Calculated properties

r²SCAN run on Ba2LaCu2TlO7 in Pmm2, +1% uniaxial strain along [001] finished: lattice constant a = 3.889 Å, lattice constant b = 12.62 Å, lattice constant c = 3.973 Å, density = 7.300 g/cm³, mean distance to the nearest neighbour = 2.172 Å, shortest distance from Ba to its first shell of neighbours = 2.617 Å
PBE0@PBE run on hafnium oxide in P4_2/nmc, No. 137, 8 GPa finished: computed band gap = 7.16 eV; vs lab value: HfO2 (monoclinic, P21/c) at ambient pressure: band gap = 5.8 eV